- LiGaSSe in Cc: B3LYP+SOC theoretical E$_{gap}$ 3.8 eV
- Pd4CuAl3 in P4/mmm: DFT-HSE06 (remark: doubtful) DOS near E$_{F}$ (about ±0.2 eV) 0.270 states/eV per atom
- Au5 Hf1(100) surface in #12, film thickness 17.6 Å: DFT-PBEsol work function 5.1 eV
- In1 Pd2 Sb1(010) surface in #14, film thickness 9.4 Å: DFT-r2SCAN (remark: doubtful) DOS near E$_{F}$ (about ±0.2 eV) 0.474 states/eV per atom
- Nb1 S7 Se1 W3 in #8, As dopant on a S site (site 4 of 7), on 1 of 14 sublattice sites: MACE-MPA-0 (machine-learned potential) (remark: doubtful: it includes the strain energy of another functional's geometry) substitution energy E$_{sub}$ 1.5 eV
- PtCoGe, (010) film, about 9 Å thick (on the ordered crystal's own axes): HISS theoretical E$_{gap}$ 0.0 eV
- CaPtNiGe2 in F222: DFT-PBEsol mean atomic volume 17 Å³/atom
- Co1 Ge1 Te1(001) surface in #61, film thickness 5.5 Å: r2SCAN+rVV10 ionization potential 5.1 eV